Simulation summary

BaTiO2S (Pm, #6), -0.8% uniaxial strain along [010] by PBEsol → hole eff. mass (directional harmonic avg.) 0.696 m₀
VSiC2 (P3m1, #156) by PBEsol → formation enthalpy 0.07 eV/atom
MgCoGe2N4 (Cm) by PBE → ⟨d⟩ from the Co site to its 3 NNs 1.924 angstrom
WAl4 (I4/m), +2.4% biaxial strain in the (100) plane by PBE (remark: doubtful: the cells may differ in a second way, such as a distortion that only some of them made, so their differences needn't come from the stated change) → calculated density 6.209 g/cc, ⟨d_NN⟩ 2.690 angstrom, shortest Al nearest-neighbour distance 2.630 angstrom, longest Al bond length in the first coordination shell 3.120 angstrom, strain perpendicular to the (100) plane -3.767 %; vs experiment: unstrained WAl4 (Cm): density 6.04 g/cm³ (X-ray)
willemite-II Si3N4 by r2SCAN (remark: doubtful: it includes the strain energy of another functional's geometry) → formation enthalpy -1.12 eV/atom; vs experiment: Si3N4 (β, P63): formation enthalpy -827.8 kJ/mol
CsCu2F3 (Cmcm, #63) by revTPSS (remark: doubtful) → hole eff. mass (directional harmonic avg.) 3.628 m₀
ordered TaSi0.5Ge0.5 (Pmmm, #47) by LAK → mean atomic volume 16.6 A^3/atom
Ta3VSe16I2 (F222, #22) by PET-OMat-S (machine-learned potential) (remark: without LO-TO splitting) → highest Γ-point phonon frequency 313 cm-1
ordered ZrGa1.5Al1.5 (P-4m2, #115) by LDA → mean atomic volume 16.3 A^3/atom
HgMnSSe (P3m1, #156), on the lattice of HgZnSSe by PBE → largest on-site spin moment 4.168 μ_B
ordered Si0.25Ge0.75 (P3m1, #156), +1.5% biaxial strain in the (0001) plane by GFN1-xTB (tight binding) → strain energy per atom 4.899 meV/atom, average in-plane stress (σ_xx + σ_yy)/2 (tensile > 0) 2.154 GPa
wurtzite MgO (P6_3mc, #186), +3% biaxial strain in the (11-20) plane, other dimensions held by PBEsol → ⟨d_NN⟩ 2.011 angstrom, shortest O nearest-neighbour distance 2.011 angstrom, longest O bond length in the first coordination shell 2.024 angstrom
La3YO6 (P3m1), -3% uniaxial strain along [1-100] by revPBE → electron band mass 1.70 m₀
ZrSnS2Se2, sheet by r2SCAN → calculated electronic band gap 0.35 eV
CrO3 (Ama2), +2% uniaxial strain along [100] by r2SCAN+D3(BJ) → strain energy per atom 1.596 meV/atom, uniaxial tensile stress (negative in compression) 1.974 GPa
MgTe (Fm-3m), +1% biaxial strain in the (001) plane by GW (G0W0@PBE) → calculated electronic band gap 1.12 eV; vs experiment: unstrained MgTe (phase not stated): band gap 3.49 eV
Ba2ZrPbO6 (Fm-3m), -3% biaxial strain in the (001) plane by PBEsol → mean atomic volume 14.6 A^3/atom
β-Zn2V2O7 (C2/m, #12), +2% biaxial strain in the (010) plane by AM05+U → calculated electronic band gap 2.37 eV
KNbO3 (Pm-3m), +2.4% uniaxial strain along [111] by LDA → strain energy per atom 5.567 meV/atom, uniaxial tensile stress (negative in compression) 5.886 GPa
TaRhCo2 (P4/mmm, #123) by PBEsol → formation enthalpy -0.37 eV/atom
MgPb (Pmma), +1% uniaxial strain along [010] by PBE (remark: doubtful) → strain energy per atom 0.264 meV/atom
ordered TiSi0.5Ge0.5 (Pmma, #51), -1% biaxial strain in the (010) plane by WC → N(E) within ~0.2 eV of E_F 0.507 states/eV per atom
Fe (I4/mmm, #139), +2% biaxial strain in the (001) plane by vdW-DF-C09 → net spin moment 0.00 μ_B/atom; vs experiment: Fe (bct, I4/mmm): saturation moment per atom 2.2 μB (40 K, 0.8 nm film on MgO(001), Au capped, polarised neutron reflection)
HfTa2Ge6 (C222, #21) by r2SCAN → N(E) within ~0.2 eV of E_F 0.236 states/eV per atom